Simulation summary

Formula	System	Method	Remark	Result
aqueous cleavage of the Si-Si bond of SiH-Si at a corner of a ten-atom cage cut from silicon and capped with H, as on a (111) face (a cluster model of silicon) by HF	with 3 extra explicit water molecules and 1 M etchant, via an associative route	PBE0-D3(BJ)/SMD//B3LYP-D4	this method missed its lab check	relative Gibbs energy of the pre-reactive complex (25 °C, separated reactants as zero) 25.6 kJ mol⁻¹; free energy of activation from the separated reactants to the first transition state at 25 °C (Si–F bond formation with 2 hydrogen transfers) 85.6 kJ mol⁻¹; ΔG(TS2) vs. separated reactants (Si-Si breaks, H transfer, 25 °C) 133.2 kJ mol⁻¹; Gibbs free energy change from the separated reactants to the product complex at 25 °C 10.2 kJ mol⁻¹
aqueous Ge–H oxidation of germanium, modeled as a GeH(GeH₃)₂-H cluster, with Cl₂ as the oxidant	3 further explicit waters, etchant at 1 mol/L	r²SCAN-D4/SMD//B3LYP-D4	this method missed its lab check	relative Gibbs energy of the pre-reactive complex (25 °C, separated reactants as zero) 28.1 kJ mol⁻¹; Gibbs free energy change from the separated reactants to the product complex at 25 °C -270.4 kJ mol⁻¹
aqueous cleavage of the Si-O bond of Si((CH2)3NH2)(OH)2-OSiH3 (a cluster model of a low-k film or a silane's monolayer) by F⁻	with 3 extra explicit water molecules and 1 M etchant, via an associative route	ωB97M-V/SMD//B3LYP-D4	this method missed its lab check	relative Gibbs energy of the pre-reactive complex (25 °C, separated reactants as zero) 24.1 kJ mol⁻¹; Gibbs free energy of the first transition state (Si-F bond formation) relative to the separated reactants at 25 °C 54.8 kJ mol⁻¹; free energy ΔG of the reaction intermediate referenced to infinitely separated reactants (adduct, 25 °C) 46.7 kJ mol⁻¹; Gibbs energy at 25 °C of the second transition state, where the silicon–oxygen bond breaks, referenced to infinitely separated reactants 70.4 kJ mol⁻¹; Gibbs free energy change from the separated reactants to the product complex at 25 °C 41.5 kJ mol⁻¹
aqueous cleavage of the Hf-O bond of Hf(OH)3-OY(OH)2(H2O) (a cluster model of doped or mixed HfO2) by F⁻	3 extra explicit H2O, [etchant] = 1 M, incoming ligand coordinates to the metal first	ωB97M-V/SMD//B3LYP-D4	this method missed its lab check; includes the metal's uptake of water; the metal may hold too few waters; forms with a further bridge, which can be much lower, were left out	relative Gibbs energy of the pre-reactive complex (25 °C, separated reactants as zero) -60.0 kJ mol⁻¹; Gibbs free energy of the first transition state (Hf-F bond formation) relative to the separated reactants at 25 °C -33.7 kJ mol⁻¹; relative free energy of the pre-cleavage intermediate carrying a new non-aqua ligand on the metal (25 °C, sum of isolated reactants set to zero) -107.4 kJ mol⁻¹; Gibbs energy at 25 °C of the second transition state, where the hafnium–oxygen bond breaks, referenced to infinitely separated reactants -48.9 kJ mol⁻¹; Gibbs free energy change from the separated reactants to the product complex at 25 °C -59.1 kJ mol⁻¹
cleavage of the Si–Si bond in the Si cluster model Si(SiH₃)₂(OH)-SiH₃ by aqueous HF₂⁻	with 6 extra explicit water molecules and 1 M etchant, via an associative route	LC-ωPBE-D3(BJ)/SMD//B3LYP-D4	this method missed its lab check	relative Gibbs energy of the pre-reactive complex (25 °C, separated reactants as zero) 19.8 kJ mol⁻¹; Gibbs free energy of the first transition state (Si-F bond formation) relative to the separated reactants at 25 °C 66.4 kJ mol⁻¹; free energy ΔG of the reaction intermediate referenced to infinitely separated reactants (adduct, 25 °C) 57.2 kJ mol⁻¹; ΔG(TS2) vs. separated reactants (Si-Si breaks, H transfer, 25 °C) 101.4 kJ mol⁻¹; Gibbs free energy change from the separated reactants to the product complex at 25 °C -70.7 kJ mol⁻¹
F⁻ attack on B(OH)F–OSi(OH)₃ with B–O bond rupture in water (molecular model of borosilicate glass)	with 3 extra explicit water molecules and 1 M etchant, via an associative route	LC-ωPBE-D3(BJ)/SMD//B3LYP-D4	this method missed its lab check	relative Gibbs energy of the pre-reactive complex (25 °C, separated reactants as zero) -3.3 kJ mol⁻¹; Gibbs free energy of the first transition state (B-F bond formation) relative to the separated reactants at 25 °C 18.0 kJ mol⁻¹; free energy ΔG of the reaction intermediate referenced to infinitely separated reactants (adduct, 25 °C) -27.8 kJ mol⁻¹; Gibbs free energy change from the separated reactants to the product complex at 25 °C -19.7 kJ mol⁻¹
aqueous cleavage of the Si-Si bond of SiH2(OH)-SiH2CH3 (a cluster model of carbon-doped silicon) by water	neat H₂O, direct path not via an adduct, 3 added explicit H₂O	r²SCAN-D4/SMD//B3LYP-D4	this method missed its lab check	relative Gibbs energy of the pre-reactive complex (25 °C, separated reactants as zero) 11.2 kJ mol⁻¹; ΔG_TS vs. isolated reactants (Si–O formation + Si–Si scission + 4 H transfers, T = 25 °C) 126.8 kJ mol⁻¹; Gibbs free energy change from the separated reactants to the product complex at 25 °C -86.4 kJ mol⁻¹
attack by HF₂⁻(aq) on the SiON model cluster Si(OSiH₃)(NH₂)₂-NHSiH₃ with rupture of the Si–N bond	with 3 extra explicit water molecules and 1 M etchant, via an associative route	r²SCAN-D4/SMD//B3LYP-D4	this method missed its lab check	relative Gibbs energy of the pre-reactive complex (25 °C, separated reactants as zero) 21.3 kJ mol⁻¹; Gibbs free energy of the first transition state (Si-F bond formation) relative to the separated reactants at 25 °C 34.6 kJ mol⁻¹; Gibbs energy change from the separated reactants to the first intermediate (adduct) at 25 °C -40.3 kJ mol⁻¹; relative Gibbs energy of the adduct INT2 (25 °C, separated reactants as zero) 39.0 kJ mol⁻¹; relative Gibbs energy of intermediate 3 (adduct, 25 °C, separated reactants = 0) 3.5 kJ mol⁻¹; relative Gibbs energy of TS4 (Si-N bond breaking, 25 °C, separated reactants set to zero) 23.1 kJ mol⁻¹
aqueous cleavage of the Si-F bond of Si(OSiH3)3-F (a cluster model of fluorinated SiO2) by water (helped by F⁻)	with 3 extra explicit water molecules and 1 M etchant, via an associative route	ωB97M-V/C-PCM//B3LYP-D4	this method missed its lab check	relative Gibbs energy of the pre-reactive complex (25 °C, separated reactants as zero) 28.5 kJ mol⁻¹; Gibbs free energy of the first transition state (Si-O bond formation) relative to the separated reactants at 25 °C 50.9 kJ mol⁻¹; Gibbs energy change from the separated reactants to the first intermediate (adduct) at 25 °C 34.7 kJ mol⁻¹; Gibbs free energy change from the isolated reactants to the second transition state (involving 2 H transfers) at 25 °C 46.1 kJ mol⁻¹; relative Gibbs energy of the adduct INT2 (25 °C, separated reactants as zero) 35.4 kJ mol⁻¹; free energy of the third transition state (Si-F bond breaking) with respect to the isolated reactants at 25 °C 54.4 kJ mol⁻¹
aqueous Si(OSiH₃)₂(NH₂)-OSiH₃ + HF reaction (Si–O cleavage, silicon oxynitride cluster model)	with 3 extra explicit water molecules and 1 M etchant, via an associative route	PBE0-D3(BJ)/SMD//B3LYP-D4	this method missed its lab check	relative Gibbs energy of the pre-reactive complex (25 °C, separated reactants as zero) 17.1 kJ mol⁻¹; Gibbs free energy of the first transition state (Si-F bond formation) relative to the separated reactants at 25 °C 34.1 kJ mol⁻¹; Gibbs energy change from the separated reactants to the first intermediate (adduct) at 25 °C -20.4 kJ mol⁻¹; Gibbs energy of the Si–O bond-forming transition state (TS2) at 25 °C measured from the reactants at infinite separation 5.5 kJ mol⁻¹; relative Gibbs energy of the adduct INT2 (25 °C, separated reactants as zero) -5.7 kJ mol⁻¹; Gibbs free energy change at 25 °C from the separated reactants to the third transition state (3 H transfers) 21.3 kJ mol⁻¹
aqueous cleavage of the Al-O bond of [Al(OH)3-OSi(OH)3]⁻ (a cluster model of a silicate of Al) by H2O2 (keeping its O-O bond)	3 extra explicit H2O, [etchant] = 1 M, incoming ligand coordinates to the metal first	ωB97M-V/SMD//B3LYP-D4	this method missed its lab check; includes the metal's uptake of water; the metal may hold too few waters; forms with a further bridge, which can be much lower, were left out	relative Gibbs energy of the pre-reactive complex (25 °C, separated reactants as zero) -0.3 kJ mol⁻¹; free energy of activation from the separated reactants to the first transition state at 25 °C (Al–O bond formation with 3 hydrogen transfers) 73.0 kJ mol⁻¹; free energy of intermediate 1 (bond not yet cleaved, new ligand other than water bound to the metal) at 25 °C with respect to the separated reactants 8.9 kJ mol⁻¹; Gibbs free energy change from the isolated reactants to the second transition state (involving 2 H transfers) at 25 °C 72.2 kJ mol⁻¹; relative free energy of the bond-intact second intermediate bearing a new non-aqua ligand on the metal (25 °C, sum of isolated reactants set to zero) 54.3 kJ mol⁻¹; Gibbs free energy change from the separated reactants to the product complex at 25 °C 28.6 kJ mol⁻¹
the aqueous cleavage of the Si-N bond of Si(NHSiH3)2(OH)-NHSiH3 (a cluster model of silicon nitride) by water (helped by H2SO4)	3 further explicit waters, etchant at 1 mol/L, its parts already together, associative path	r²SCAN-D4/SMD//B3LYP-D4	this method missed its lab check	relative Gibbs energy of the pre-reactive complex (25 °C, separated reactants as zero) 10.3 kJ mol⁻¹; Gibbs free energy of the first transition state (Si-O bond formation) relative to the separated reactants at 25 °C 37.1 kJ mol⁻¹; Gibbs energy change from the separated reactants to the first intermediate (adduct) at 25 °C 21.8 kJ mol⁻¹; free energy of the hydrogen-transfer transition state TS2 with respect to the isolated reactants at 25 °C 26.4 kJ mol⁻¹; relative Gibbs energy of the adduct INT2 (25 °C, separated reactants as zero) 23.7 kJ mol⁻¹; Gibbs free energy change at 25 °C from the separated reactants to the third transition state (2 H transfers) 25.2 kJ mol⁻¹
aqueous Si–O scission in a Si(OH)₃-OSiH₃ cluster used to model SiO₂ (H2O as the attacking species, ethylenediamine as the promoter)	with 3 extra explicit water molecules and 1 M etchant, via an associative route	ωB97M-V/C-PCM//B3LYP-D4	this method missed its lab check	relative Gibbs energy of the pre-reactive complex (25 °C, separated reactants as zero) 3.6 kJ mol⁻¹; free energy of activation from the separated reactants to the first transition state at 25 °C (Si–O bond formation with 2 hydrogen transfers) 50.7 kJ mol⁻¹; free energy ΔG of the reaction intermediate referenced to infinitely separated reactants (adduct, 25 °C) 27.4 kJ mol⁻¹; Gibbs energy at 25 °C of the second transition state, where the silicon–oxygen bond breaks, referenced to infinitely separated reactants 53.4 kJ mol⁻¹; Gibbs free energy change from the separated reactants to the product complex at 25 °C 12.0 kJ mol⁻¹
acid hydrolysis of the Si-O bond in the silicon oxynitride cluster model Si(NH₂)(OH)₂-OSiH₃ by aqueous H₃O⁺	with 3 extra explicit water molecules and 1 M etchant, via an associative route	DLPNO-CCSD(T)/CBS//B3LYP-D4 plus ωB97M-V/SMD solvation	this method missed its lab check	relative Gibbs energy of the pre-reactive complex (25 °C, separated reactants as zero) -6.4 kJ mol⁻¹; Gibbs free energy of the first transition state (Si-O bond formation) relative to the separated reactants at 25 °C 1.6 kJ mol⁻¹; Gibbs energy change from the separated reactants to the first intermediate (adduct) at 25 °C -8.8 kJ mol⁻¹; relative Gibbs energy of the adduct INT2 (25 °C, separated reactants as zero) 9.7 kJ mol⁻¹; Gibbs energy ΔG of transition state 3 (hydrogen transfer step) with respect to infinitely separated reactants at 25 °C 22.2 kJ mol⁻¹; relative Gibbs energy of intermediate 3 (adduct, 25 °C, separated reactants = 0) 10.2 kJ mol⁻¹
the aqueous oxidation of the Si-Si bond of SiHF2-SiH3 (a cluster model of silicon) by HO2⁻	3 further explicit waters, etchant at 1 mol/L, multistep oxidation	ωB97M-V/C-PCM//B3LYP-D4	this method missed its lab check	relative Gibbs energy of the pre-reactive complex (25 °C, separated reactants as zero) 14.9 kJ mol⁻¹; Gibbs energy change from the separated reactants to the first intermediate (adduct) at 25 °C -1.2 kJ mol⁻¹; Gibbs energy of the second transition state relative to the separated reactants (Si-O forms and Si-O breaks, 25 °C) 14.5 kJ/mol; Gibbs energy of the second intermediate relative to the separated reactants (with the bond whole, 25 °C) -5.3 kJ/mol; relative Gibbs energy of intermediate 3 (adduct, 25 °C, separated reactants = 0) -58.5 kJ mol⁻¹; Gibbs energy of the fourth transition state relative to the separated reactants (Si-O forms, Si-Si breaks and O-O breaks, 25 °C) -18.7 kJ/mol
the aqueous cleavage of the Ge-O bond of GeF3-OGe(OH)3 (a cluster model of GeO2) by HCl	3 further explicit waters, etchant at 1 mol/L, its parts already together, associative path	PBE0-D3(BJ)/SMD//B3LYP-D4	this method missed its lab check	relative Gibbs energy of the pre-reactive complex (25 °C, separated reactants as zero) 6.1 kJ mol⁻¹; Gibbs energy change from the separated reactants to the first intermediate (adduct) at 25 °C -9.7 kJ mol⁻¹; Gibbs energy of the Ge–Cl bond-forming transition state (TS2) at 25 °C measured from the reactants at infinite separation 4.6 kJ mol⁻¹; relative Gibbs energy of the adduct INT2 (25 °C, separated reactants as zero) -25.3 kJ mol⁻¹; relative Gibbs energy of intermediate 3 (adduct, 25 °C, separated reactants = 0) -30.8 kJ mol⁻¹; Gibbs free energy change at 25 °C from the separated reactants to transition state 4 (H-transfer step) -20.0 kJ mol⁻¹